Computed values

1. gas-phase ionizing electron–HOCH2CH2OH collision yielding H + HOCH2CH2O⁺ + 2e with the ion in a rearranged structure, parent molecule: ethylene glycol: PBE0-D3(BJ)//ωB97X-D3(BJ) reaction threshold energy from thermochemistry at 0 K 10.76 eV
2. B1-phase AlN with Ca occupying 25% and Ta occupying 12.5% of cation sites, stress-free, Al30Ca12Ta6N48 SQS supercell, one configuration: r2SCAN+rVV10 (remark: not checked against measurements) lattice constant a 4.405 Å
3. gas-phase reaction Ni(CO)2(PF3)⁻ → Ni(CO)2 + PF3⁻: ωB97M-V//ωB97X-D3(BJ) (remark: not checked against measurements) dissociation energy at 0 K 2.77 eV
4. As-doped 2H-MoS2 (P63/mmc) with 2.08% of S sites substituted (7.7×10²⁰ cm⁻³), layered crystal in bulk form, neutral dopant superlattice, r2SCAN+rVV10 cell parameters of the undoped host, SOC excluded: TASK on r2SCAN+rVV10 geometries (remark: the same calculation in HSE06 missed its lab check) c-axis optical effective mass of the pure host with the Fermi level rigidly shifted to give the same hole density 1.02 m0, conductivity effective mass perpendicular to c for the undoped host with rigid bands at the same hole concentration 0.748 m0
5. gas-phase reaction Hf(MeCp)2(CH3)2 + cyclo[NHSiH2NHSiH2] → Hf(cyclo[NSiH2NHSiH2])(MeCp)2(CH3) + CH4, second reactant: a molecular model of a silazane ring of two Si; surface modeled: silicon nitride: ωB97X-D3(BJ) (remark: a structure keeps a stray imaginary mode) activation entropy ΔS‡ at 298 K and 1 bar for the singlet pathway from isolated reactants -205.7 J/(mol K), zero-point energy correction to the activation enthalpy from separated reactants (singlet pathway) 2.2 kJ/mol
6. Si(nPr)(OMe)3 adsorbed on amorphous Si3N4 with 4.3 NH2 and 4.3 NH per nm², adsorbed without dissociation, 0.43/nm²: r2SCAN+rVV10 (remark: one small patch, and a learned potential made the glass; the surface is metastable, as it has a lower form) distortion energy of the surface on adsorption 0.12 eV, molecular deformation energy on adsorption 0.04 eV, interaction energy of the strained adsorbate and surface in the distortion/interaction analysis -1.04 eV, nonlocal correlation contribution to the adsorption energy (dispersion) -0.53 eV
7. amorphous In-Ga-Zn-O (In:Ga:Zn = 3:2:1), In atom (with a share of the trapped electrons; neighbours O at 2.13, 2.16, 2.16, 2.29 and 2.30 Å; nearest metal Zn at 2.89 Å; 2.92 Å from the defect) at an O vacancy holding one H (charge -1; as H on metal; the missing O was bonded to 2 In and 2 Ga; nearest metals In at 2.0 Å, In at 2.3 Å, Ga at 2.3 Å, Ga at 2.3 Å and In at 2.9 Å): LAK ΔSCF on r2SCAN geometries (remark: not checked against measurements; a learned potential made the glass; it may ionize in a larger cell; metals trap two of the electrons, and in HSE06 such forms are almost never as stable as charge +1; without the cell's charged background, about 0.2 eV higher per unit of positive charge) indium 3d core-level binding energy minus its mean value in the film without defects -0.79 eV
8. tetragonal tin(II) oxide, K_{Sn} defect, μi = μi(pure element) for every species: r2SCAN+rVV10 with HSE06 band edges (remark: an unsure finite-size correction; not converged with the cell's size; not checked against measurements) defect formation energy E^f for a mid-gap Fermi level -1.02 eV, stable charge state q at midgap EF -1 e